{"formula": "CaF2", "sg": "Fm-3m", "case": "Ir on Ca's site", "xc": "r2SCAN", "remark": "this charge state isn't settled", "shortest Ir–F bond length, q = -1 [Å]": 2.05, "iridium displacement from the lattice site in the -1 charge state [Å]": 1.31, "shortest Ir–F bond length, q = -3 [Å]": 2.07, "iridium displacement from the lattice site in the -3 charge state [Å]": 1.31, "shortest Ir–F bond length, q = -4 [Å]": 2.52, "iridium displacement from the lattice site in the -4 charge state [Å]": 1.16}